Relaxed structures from a DFT study of the reaction O-W(NtBu)2(NMe2)* + NH3 → O-W(NtBu)(NH2)(NHtBu)(NMe2)* (addition across a double bond; following O-H* + W(NtBu)2(NMe2)2 → O-W(NtBu)2(NMe2)* + HNMe2; the grafted W is bonded to one O of the surface) on α-cristobalite SiO2(101) with 4.9 single silanols per nm²

They can include metastable forms, forms that only their symmetry keeps from distorting, and reference structures, such as a clean host or a free molecule. Many lattices were held, and may come from another functional. Learned potentials proposed many of the starting structures, and made any amorphous part.

A slab (10 C, 39 H, 3 N, 64 O, 32 Si and 1 W atoms), relaxed in r2SCAN+rVV10 with the first 40 atoms held:
149
Lattice="12.8567 0 0 -2.0524 12.6918 0 0 0 27.5" pbc="T T F"
H 7.08 2.814 6
H 3.353 5.987 6
H -0.375 9.16 6
H 8.755 12.333 6
H 1.73 0.184 6.474
H 10.859 3.357 6.474
H 7.132 6.53 6.474
H 3.405 9.703 6.474
O 5.86 1.102 7.332
O 2.133 4.275 7.332
O 11.262 7.448 7.332
O 7.535 10.621 7.332
Si 6.589 2.542 7.355
Si 2.862 5.715 7.355
Si -0.866 8.888 7.355
Si 8.264 12.061 7.355
Si 2.254 0.294 7.843
O 9.266 0.518 7.774
Si 11.383 3.467 7.843
O 5.539 3.691 7.774
Si 7.656 6.64 7.843
O 1.812 6.864 7.774
Si 3.929 9.813 7.843
O 10.942 10.037 7.774
O 0 2.816 7.898
O 9.129 5.989 7.898
O 5.402 9.162 7.898
O 1.675 12.335 7.898
Si 5.232 0.017 8.345
O 2.383 1.84 8.29
Si 1.505 3.19 8.345
O 11.512 5.013 8.29
Si 10.634 6.363 8.345
O 7.785 8.186 8.29
Si 6.907 9.536 8.345
O 4.058 11.358 8.29
O 7.806 2.577 8.414
O 4.078 5.75 8.414
O 0.351 8.923 8.414
O 9.48 12.096 8.414
Si 1.649 8.065 8.85
Si 10.776 11.239 8.845
Si 9.107 1.718 8.855
O 10.408 2.677 8.866
Si 5.377 4.892 8.857
O 6.682 5.846 8.867
O 2.954 9.018 8.868
O -0.773 12.188 8.868
O 5.261 0.662 9.829
O 1.545 3.838 9.818
O 10.645 6.989 9.835
O 6.953 10.162 9.829
O 1.433 7.484 10.342
O 10.528 10.661 10.33
O 8.941 1.13 10.352
O 5.177 4.332 10.361
O 0.136 2.108 11.196
O 1.842 11.607 11.183
Si 4.633 0.357 11.284
Si 0.894 3.54 11.256
O 9.248 5.309 11.291
Si 10.023 6.731 11.301
O 5.544 8.463 11.256
Si 6.331 9.881 11.285
O -0.149 4.715 11.622
O 5.298 11.071 11.64
O 3.591 1.521 11.695
O 9.01 7.928 11.682
Si -1.752 10.831 11.829
Si 9.441 1.323 11.883
Si 5.681 4.49 11.895
Si 1.96 7.643 11.863
O -0.285 10.164 11.908
O 3.44 7.025 12.016
O 10.922 0.716 12.118
O 7.155 3.863 12.078
O -1.597 12.387 12.24
Si 12.476 1.075 12.342
O 9.542 2.883 12.275
O 5.792 6.042 12.342
O 2.082 9.199 12.294
Si 1.232 10.573 12.274
O 5.804 0.361 12.403
O 2.059 3.554 12.373
Si 8.688 4.251 12.391
O 11.213 6.739 12.398
Si 4.966 7.427 12.367
O 7.494 9.906 12.404
O 8.404 0.521 12.833
Si 3.365 2.696 12.795
O 4.656 3.672 12.845
Si -0.342 5.854 12.76
O 0.945 6.834 12.829
Si 8.829 9.081 12.812
O 10.109 10.07 12.845
Si 5.084 12.209 12.766
O 1.317 11.316 13.695
O -0.135 1.769 13.802
O 5.166 8.073 13.848
O 8.794 4.878 13.884
H 4.966 9.011 13.972
H 0.792 1.784 14.094
O 2.962 2.103 14.248
H 9.672 5.116 14.206
O -0.648 5.15 14.196
O 4.878 11.424 14.183
H -0.395 4.223 14.282
O 8.695 8.482 14.309
H 7.898 7.975 14.499
H 3.534 1.48 14.762
H 4.224 11.787 14.794
H 2.819 7.875 15.02
H 6.809 1.257 15.244
H 5.597 2.551 15.205
W 1.34 11.512 15.587
H 1.198 7.592 15.682
H 10.576 10.767 15.85
C 6.176 1.898 15.863
C 2.255 7.696 15.938
N 4.322 0.305 15.972
H 0.034 0.495 16.115
H -0.888 9.704 16.088
N -0.47 11.771 16.223
H 4.515 9.257 16.346
N 1.963 10.054 16.326
H 2.602 6.753 16.372
C -1.358 10.63 16.426
H 1.639 1.168 16.475
H 6.837 2.527 16.466
C 0.971 0.326 16.658
C 5.261 1.072 16.775
C 2.465 8.846 16.928
H 3.817 2.675 17.031
H 4.646 12.154 17.043
C 3.952 9.01 17.249
H -1.62 10.525 17.488
C 6.093 0.139 17.653
H 0.741 0.285 17.732
C 4.429 2.017 17.653
H 4.353 8.078 17.657
H 0.611 8.471 17.994
H 4.102 9.806 17.981
C 1.675 8.586 18.215
H 6.768 0.716 18.292
H 3.77 1.443 18.309
H 5.086 2.637 18.27
H 3.388 12.225 18.288
H 2.03 7.669 18.695
H 1.798 9.417 18.914

A slab (10 C, 42 H, 4 N, 64 O, 32 Si and 1 W atoms), relaxed in r2SCAN+rVV10 with the first 40 atoms held:
153
Lattice="12.8567 0 0 -2.0524 12.6918 0 0 0 27.5" pbc="T T F"
H 7.08 2.814 6
H 3.353 5.987 6
H -0.375 9.16 6
H 8.755 12.333 6
H 1.73 0.184 6.474
H 10.859 3.357 6.474
H 7.132 6.53 6.474
H 3.405 9.703 6.474
O 5.86 1.102 7.332
O 2.133 4.275 7.332
O 11.262 7.448 7.332
O 7.535 10.621 7.332
Si 6.589 2.542 7.355
Si 2.862 5.715 7.355
Si -0.866 8.888 7.355
Si 8.264 12.061 7.355
Si 2.254 0.295 7.843
O 9.267 0.518 7.773
Si 11.383 3.467 7.843
O 5.539 3.691 7.773
Si 7.656 6.64 7.843
O 1.812 6.864 7.773
Si 3.929 9.813 7.843
O 10.941 10.037 7.773
O 0 2.816 7.898
O 9.129 5.989 7.898
O 5.402 9.162 7.898
O 1.675 12.335 7.898
Si 5.232 0.017 8.345
O 2.383 1.84 8.29
Si 1.505 3.19 8.345
O 11.512 5.013 8.29
Si 10.634 6.363 8.345
O 7.785 8.186 8.29
Si 6.907 9.536 8.345
O 4.058 11.358 8.29
O 7.806 2.577 8.414
O 4.078 5.75 8.414
O 0.351 8.923 8.414
O 9.481 12.096 8.414
Si 10.776 11.239 8.845
Si 9.11 1.72 8.855
O 10.408 2.68 8.864
Si 5.377 4.891 8.857
O 6.681 5.846 8.866
Si 1.651 8.067 8.856
O 2.956 9.018 8.866
O -0.774 12.189 8.868
O 5.242 0.644 9.835
O 1.517 3.839 9.818
O 10.67 6.997 9.826
O 6.936 10.168 9.827
O 10.524 10.652 10.327
O 8.957 1.154 10.363
O 5.177 4.321 10.358
O 1.451 7.517 10.364
O 0.109 2.133 11.238
O 9.197 5.304 11.203
Si 9.978 6.723 11.249
O 5.465 8.484 11.215
O 1.735 11.665 11.232
Si 4.58 0.39 11.289
Si 0.869 3.568 11.265
Si 6.251 9.902 11.257
O -0.175 4.759 11.609
O 8.936 7.915 11.571
O 5.234 11.108 11.588
O 3.581 1.603 11.651
Si 11.039 10.824 11.848
Si 9.415 1.361 11.906
Si 5.635 4.514 11.902
Si 1.905 7.721 11.908
O -0.354 10.176 12.008
O 7.118 3.92 12.14
O 10.891 0.778 12.201
O 3.376 7.102 12.152
O 9.498 2.925 12.306
O 5.747 6.083 12.288
O 2.017 9.274 12.336
O -1.685 12.378 12.265
O 5.758 0.372 12.405
Si 12.459 1.105 12.394
O 2.032 3.613 12.376
Si 8.662 4.301 12.367
O 11.118 6.741 12.399
Si 4.927 7.468 12.367
O 7.405 9.9 12.393
Si 1.156 10.65 12.363
Si -0.403 5.891 12.745
Si 8.725 9.03 12.724
Si 5.05 12.229 12.746
O 8.352 0.56 12.822
Si 3.321 2.719 12.812
O 0.851 6.909 12.835
O 9.998 10.026 12.808
O 4.606 3.722 12.86
O -0.083 1.774 13.848
O 8.884 5.045 13.81
O 5.139 8.19 13.818
O 1.256 11.405 13.769
H 0.865 1.831 14.082
H 6.053 8.247 14.131
O 8.434 8.29 14.149
O 2.915 2.063 14.217
H 9.79 4.996 14.152
O -0.736 5.186 14.18
H 8.642 7.346 14.192
H 4.624 10.594 14.202
O 4.911 11.516 14.2
H -0.35 4.316 14.338
H 3.497 1.333 14.748
H 4.954 0.019 14.835
H 5.687 2.542 14.935
H 11.111 8.837 14.896
H 10.18 11.011 14.962
H 6.824 1.19 15.139
H 3.007 7.703 15.095
H -1.682 12.407 15.422
N 4.305 0.328 15.561
C 6.172 1.89 15.667
N -0.756 10.519 15.666
W 1.032 11.292 15.709
C 10.924 11.377 15.675
H -0.236 8.488 15.767
C -1.124 9.114 15.756
H 1.477 7.264 15.877
C 2.514 7.556 16.057
H 4.586 9.361 16.197
N 1.966 9.907 16.176
H 6.805 2.511 16.308
C 5.137 1.135 16.51
H 3.564 2.649 16.601
H 3.014 6.733 16.577
H 11.14 8.929 16.664
H 10.464 11.374 16.676
C 2.603 8.831 16.902
H 4.478 12.241 16.962
C 4.072 9.187 17.144
C 4.301 2.185 17.26
N 0.389 12.274 17.297
C 5.87 0.233 17.502
H 4.966 2.969 17.633
H 2.842 0.432 17.657
H 4.569 8.358 17.656
H 4.156 10.082 17.761
H -0.359 11.944 17.889
H 3.793 1.787 18.144
H 0.832 8.385 18.078
H 3.106 12.333 18.087
H 6.476 0.828 18.193
C 1.88 8.651 18.24
H 2.354 7.855 18.821
H 1.917 9.578 18.817

A slab (10 C, 42 H, 4 N, 64 O, 32 Si and 1 W atoms), relaxed in r2SCAN+rVV10 with the first 40 atoms held:
153
Lattice="12.8567 0 0 -2.0524 12.6918 0 0 0 27.5" pbc="T T F"
H 7.08 2.814 6
H 3.353 5.987 6
H -0.375 9.16 6
H 8.755 12.333 6
H 1.73 0.184 6.474
H 10.859 3.357 6.474
H 7.132 6.53 6.474
H 3.405 9.703 6.474
O 5.86 1.102 7.332
O 2.133 4.275 7.332
O 11.262 7.448 7.332
O 7.535 10.621 7.332
Si 6.589 2.542 7.355
Si 2.862 5.715 7.355
Si -0.866 8.888 7.355
Si 8.264 12.061 7.355
Si 2.254 0.295 7.843
O 9.267 0.518 7.773
Si 11.383 3.467 7.843
O 5.539 3.691 7.773
Si 7.656 6.64 7.843
O 1.812 6.864 7.773
Si 3.929 9.813 7.843
O 10.941 10.037 7.773
O 0 2.816 7.898
O 9.129 5.989 7.898
O 5.402 9.162 7.898
O 1.675 12.335 7.898
Si 5.232 0.017 8.345
O 2.383 1.84 8.29
Si 1.505 3.19 8.345
O 11.512 5.013 8.29
Si 10.634 6.363 8.345
O 7.785 8.186 8.29
Si 6.907 9.536 8.345
O 4.058 11.358 8.29
O 7.806 2.577 8.414
O 4.078 5.75 8.414
O 0.351 8.923 8.414
O 9.481 12.096 8.414
Si 10.777 11.239 8.845
Si 9.11 1.721 8.855
O 10.408 2.68 8.864
Si 5.377 4.89 8.857
O 6.681 5.846 8.866
Si 1.651 8.067 8.856
O 2.956 9.018 8.866
O -0.774 12.189 8.868
O 5.241 0.644 9.835
O 1.516 3.84 9.817
O 10.669 6.998 9.826
O 6.935 10.168 9.827
O 10.528 10.652 10.328
O 8.959 1.155 10.364
O 5.178 4.321 10.358
O 1.451 7.517 10.364
O 0.107 2.136 11.239
O 9.193 5.308 11.204
Si 9.976 6.726 11.249
O 5.461 8.487 11.216
O 1.733 11.669 11.234
Si 4.579 0.393 11.289
Si 0.868 3.571 11.264
Si 6.249 9.905 11.257
O 3.581 1.608 11.648
O -0.177 4.762 11.606
O 8.936 7.918 11.57
O 5.234 11.112 11.587
Si 11.039 10.827 11.85
Si 9.415 1.365 11.907
Si 5.633 4.515 11.902
Si 1.904 7.72 11.908
O -0.354 10.18 12.018
O 7.116 3.921 12.142
O 10.891 0.782 12.205
O 3.375 7.102 12.154
O 9.498 2.929 12.305
O 5.748 6.085 12.286
O 2.017 9.274 12.334
O -1.686 12.381 12.266
O 5.757 0.376 12.404
Si 12.459 1.109 12.397
O 2.03 3.617 12.375
Si 8.66 4.304 12.368
O 11.117 6.743 12.399
Si 4.926 7.469 12.367
O 7.404 9.902 12.393
Si 1.159 10.651 12.365
Si -0.404 5.892 12.744
Si 8.723 9.032 12.724
Si 5.05 12.233 12.745
O 8.351 0.564 12.822
Si 3.318 2.721 12.813
O 0.849 6.91 12.836
O 9.997 10.029 12.808
O 4.603 3.725 12.86
O -0.079 1.778 13.85
O 8.883 5.047 13.811
O 5.137 8.189 13.819
O 1.27 11.403 13.773
H 0.87 1.834 14.082
H 6.052 8.253 14.131
O 8.433 8.293 14.149
O 2.915 2.062 14.214
H 9.788 4.997 14.154
O -0.736 5.184 14.177
H 8.64 7.348 14.192
H 4.612 10.604 14.205
O 4.911 11.522 14.2
H -0.356 4.309 14.329
H 4.96 0.033 14.83
H 3.509 1.329 14.753
H 5.694 2.56 14.922
H 11.164 8.827 14.876
H 10.195 10.992 14.948
H 6.829 1.208 15.129
H 3.04 7.736 15.124
H -1.685 12.399 15.413
N 4.308 0.349 15.551
C 6.178 1.91 15.655
N -0.742 10.521 15.668
W 1.04 11.307 15.71
C 10.929 11.367 15.666
H -0.205 8.494 15.788
C -1.098 9.112 15.752
H 1.511 7.288 15.904
C 2.546 7.587 16.085
H 4.608 9.403 16.229
N 1.984 9.937 16.2
H 6.812 2.531 16.295
C 5.141 1.158 16.499
H 3.57 2.674 16.585
H 3.051 6.769 16.608
H 11.143 8.924 16.643
H 10.461 11.36 16.663
C 2.624 8.864 16.929
H 4.478 12.262 16.957
C 4.305 2.21 17.246
C 4.091 9.226 17.175
N 0.374 12.318 17.27
C 5.869 0.255 17.494
H 2.806 0.495 17.604
H 4.97 2.995 17.617
H 4.589 8.398 17.687
H 4.172 10.121 17.793
H -0.38 11.997 17.861
H 3.798 1.813 18.13
H 0.849 8.421 18.098
H 3.101 12.358 18.075
H 6.473 0.849 18.187
C 1.897 8.682 18.264
H 2.365 7.881 18.844
H 1.935 9.606 18.847

A slab (10 C, 42 H, 4 N, 64 O, 32 Si and 1 W atoms), relaxed in r2SCAN+rVV10 with the first 40 atoms held:
153
Lattice="12.8567 0 0 -2.0524 12.6918 0 0 0 27.5" pbc="T T F"
H 7.08 2.814 6
H 3.353 5.987 6
H -0.375 9.16 6
H 8.755 12.333 6
H 1.73 0.184 6.474
H 10.859 3.357 6.474
H 7.132 6.53 6.474
H 3.405 9.703 6.474
O 5.86 1.102 7.332
O 2.133 4.275 7.332
O 11.262 7.448 7.332
O 7.535 10.621 7.332
Si 6.589 2.542 7.355
Si 2.862 5.715 7.355
Si -0.866 8.888 7.355
Si 8.264 12.061 7.355
Si 2.254 0.295 7.843
O 9.267 0.518 7.773
Si 11.383 3.467 7.843
O 5.539 3.691 7.773
Si 7.656 6.64 7.843
O 1.812 6.864 7.773
Si 3.929 9.813 7.843
O 10.941 10.037 7.773
O 0 2.816 7.898
O 9.129 5.989 7.898
O 5.402 9.162 7.898
O 1.675 12.335 7.898
Si 5.232 0.017 8.345
O 2.383 1.84 8.29
Si 1.505 3.19 8.345
O 11.512 5.013 8.29
Si 10.634 6.363 8.345
O 7.785 8.186 8.29
Si 6.907 9.536 8.345
O 4.058 11.358 8.29
O 7.806 2.577 8.414
O 4.078 5.75 8.414
O 0.351 8.923 8.414
O 9.481 12.096 8.414
Si 10.781 11.24 8.845
Si 9.105 1.716 8.857
O 10.408 2.674 8.866
Si 5.378 4.895 8.854
O 6.684 5.845 8.867
Si 1.648 8.066 8.851
O 2.954 9.017 8.866
O -0.774 12.196 8.866
O 5.234 0.643 9.838
O 1.533 3.833 9.824
O 10.638 6.985 9.837
O 6.981 10.173 9.816
O 1.423 7.488 10.342
O 10.583 10.656 10.335
O 8.916 1.133 10.353
O 5.174 4.356 10.367
O 0.094 2.134 11.217
O 5.477 8.508 11.184
Si 6.285 9.915 11.24
Si 4.613 0.379 11.306
Si 0.866 3.558 11.26
O 9.246 5.305 11.303
Si 10 6.739 11.297
O 1.761 11.664 11.276
O 5.271 11.131 11.524
O -0.163 4.748 11.62
O 3.601 1.592 11.679
O 8.971 7.931 11.654
Si 9.39 1.309 11.894
Si 5.671 4.568 11.895
Si 1.94 7.677 11.865
Si 11.097 10.847 11.854
O 3.415 7.041 12.026
O 10.88 0.719 12.115
O 7.126 3.914 12.11
O -0.303 10.199 12.072
Si 12.426 1.091 12.348
O 9.485 2.87 12.294
O 5.791 6.123 12.318
Si 4.936 7.496 12.333
O 2.072 9.229 12.28
O -1.637 12.412 12.253
O 5.792 0.387 12.412
O 2.026 3.567 12.388
Si 8.671 4.261 12.409
O 11.185 6.767 12.403
O 7.422 9.905 12.387
Si 1.233 10.611 12.4
Si 5.045 12.169 12.749
O 8.372 0.485 12.843
Si 3.378 2.761 12.765
Si -0.361 5.889 12.756
O 0.916 6.876 12.834
Si 8.765 9.09 12.775
O 10.039 10.086 12.81
O 4.619 3.79 12.858
O -0.207 1.783 13.817
O 5.149 8.19 13.788
O 1.435 11.281 13.838
O 8.798 4.892 13.899
H 4.937 9.134 13.898
H 0.707 1.765 14.132
O 4.81 11.277 14.076
O 3.117 2.052 14.218
H 9.679 5.134 14.207
O -0.65 5.182 14.197
H -0.47 4.235 14.252
O 8.646 8.486 14.274
H 7.831 8.012 14.472
H 4.091 11.602 14.722
H 11.335 8.652 14.81
H 10.641 10.898 14.9
H 4.643 0.288 14.962
H 3.388 2.529 15.007
H 3.244 7.118 14.974
H 6.64 1.634 15.064
H -1.033 12.167 15.291
H 1.626 6.774 15.613
C -1.434 11.198 15.603
H 7.679 0.326 15.661
H -0.106 8.119 15.745
C -0.915 8.844 15.704
N -0.383 10.194 15.666
N 2.908 12.348 15.701
W 1.448 10.841 15.761
C 2.665 6.968 15.887
C 6.955 1.084 15.959
N 2.265 9.349 16.106
H 4.839 8.649 16.26
H 4.825 2.414 16.449
H 3.056 6.086 16.405
H 7.456 1.796 16.623
H 11.282 8.709 16.574
H 10.962 11.332 16.594
C 5.74 0.461 16.668
C 2.786 8.191 16.801
C 4.914 1.64 17.221
C 4.254 8.439 17.156
H 4.819 11.457 17.347
H 3.906 1.36 17.53
N 0.889 11.683 17.466
H 4.669 7.549 17.638
H 0.92 7.79 17.845
H 4.341 9.28 17.847
C 4.201 12.246 17.783
H 0.149 11.286 18.029
H 1.446 12.32 18.011
H 5.425 2.106 18.069
C 1.969 7.988 18.081
H 3.394 11.766 18.341
H 6.87 0.123 18.484
H 2.363 7.14 18.648
H 2.019 8.883 18.708

A slab (10 C, 42 H, 4 N, 64 O, 32 Si and 1 W atoms), relaxed in r2SCAN+rVV10 with the first 40 atoms held:
153
Lattice="12.8567 0 0 -2.0524 12.6918 0 0 0 27.5" pbc="T T F"
H 7.08 2.814 6
H 3.353 5.987 6
H -0.375 9.16 6
H 8.755 12.333 6
H 1.73 0.184 6.474
H 10.859 3.357 6.474
H 7.132 6.53 6.474
H 3.405 9.703 6.474
O 5.86 1.102 7.332
O 2.133 4.275 7.332
O 11.262 7.448 7.332
O 7.535 10.621 7.332
Si 6.589 2.542 7.355
Si 2.862 5.715 7.355
Si -0.866 8.888 7.355
Si 8.264 12.061 7.355
Si 2.254 0.294 7.843
O 9.266 0.518 7.774
Si 11.383 3.467 7.843
O 5.539 3.691 7.774
Si 7.656 6.64 7.843
O 1.812 6.864 7.774
Si 3.929 9.813 7.843
O 10.942 10.037 7.774
O 0 2.816 7.898
O 9.129 5.989 7.898
O 5.402 9.162 7.898
O 1.675 12.335 7.898
Si 5.232 0.017 8.345
O 2.383 1.84 8.29
Si 1.505 3.19 8.345
O 11.512 5.013 8.29
Si 10.634 6.363 8.345
O 7.785 8.186 8.29
Si 6.907 9.536 8.345
O 4.058 11.358 8.29
O 7.806 2.577 8.414
O 4.078 5.75 8.414
O 0.351 8.923 8.414
O 9.48 12.096 8.414
Si 5.379 4.89 8.846
Si 9.109 1.721 8.851
O 10.409 2.678 8.865
O 6.678 5.85 8.865
Si 1.651 8.065 8.855
O 2.953 9.023 8.866
Si 10.78 11.238 8.851
O -0.774 12.194 8.868
O 1.532 3.875 9.799
O 10.671 7.013 9.82
O 6.905 10.199 9.82
O 5.205 0.599 9.859
O 5.207 4.251 10.319
O 10.581 10.653 10.344
O 8.936 1.155 10.353
O 1.465 7.486 10.353
O 0.114 2.183 11.194
Si 0.854 3.625 11.231
O 9.17 5.387 11.226
O 5.394 8.606 11.233
Si 4.589 0.443 11.347
Si 9.982 6.789 11.253
Si 6.226 9.996 11.271
O 1.704 11.752 11.471
O -0.199 4.807 11.559
O 8.978 8.01 11.569
O 5.257 11.231 11.639
O 3.611 1.698 11.654
Si 5.686 4.553 11.835
Si 9.429 1.405 11.877
Si 1.933 7.7 11.891
Si 11.058 10.871 11.876
O 10.902 0.796 12.13
O 5.824 6.14 12.054
O 3.405 7.088 12.146
O -0.352 10.217 12.141
O 9.553 2.979 12.222
O 7.142 3.932 12.155
O -1.65 12.443 12.224
Si 12.458 1.147 12.338
O 2.017 3.699 12.346
Si 4.961 7.478 12.318
O 2.03 9.264 12.271
O 5.775 0.482 12.447
Si 8.688 4.333 12.364
O 11.13 6.791 12.398
O 7.398 9.961 12.385
Si 1.176 10.619 12.507
Si -0.404 5.916 12.725
Si 8.725 9.113 12.729
O 8.384 0.662 12.85
Si 3.34 2.861 12.752
O 4.611 3.864 12.83
O 0.873 6.903 12.829
O 9.98 10.129 12.834
Si 5.068 12.342 12.815
O -0.126 1.842 13.79
O 8.925 5.011 13.833
O 5.25 8.006 13.82
O 1.335 11.104 14.032
H 0.796 1.784 14.098
H 9.844 4.985 14.143
O -0.744 5.163 14.134
H 6.174 8.16 14.064
O 8.402 8.361 14.141
O 2.933 2.267 14.201
H -0.383 4.274 14.246
H 8.728 7.457 14.241
O 4.992 11.702 14.291
H 2.992 8.664 14.568
H 3.491 1.616 14.673
H 4.19 11.289 14.659
H 5.526 2.828 14.9
H -1.104 10.633 14.897
H 10.528 11.914 14.964
H 6.727 1.548 15.176
C -1.481 11.465 15.496
C 2.624 8.394 15.556
H 1.539 8.542 15.58
C 6.098 2.297 15.664
H 2.824 7.331 15.719
H 5.269 9.48 15.724
N -0.444 12.459 15.723
W 1.446 11.801 15.849
N 4.357 0.625 16.044
H 0.115 1.172 16.179
H 6.749 3.023 16.16
N 3.047 10.668 16.326
H 10.986 11.052 16.442
C 1.099 0.853 16.541
H 1.782 1.702 16.522
H 3.65 3.172 16.602
C 4.824 9.06 16.626
C 3.303 9.243 16.624
C 5.183 1.634 16.696
H 5.089 8.002 16.683
H 3.771 11.219 16.778
H 6.764 0.27 17.302
C 4.269 2.672 17.351
H 5.257 9.57 17.495
H 0.968 0.547 17.595
N 0.762 11.148 17.573
C 6.035 0.942 17.764
H 4.88 3.428 17.852
H -0.148 11.392 17.942
H 1.697 8.741 18.032
C 2.786 8.81 18.007
H 3.619 2.2 18.093
H 3.182 7.818 18.242
H 6.595 1.692 18.33
H 1.326 10.678 18.261
H 5.406 0.377 18.458
H 3.129 9.496 18.791
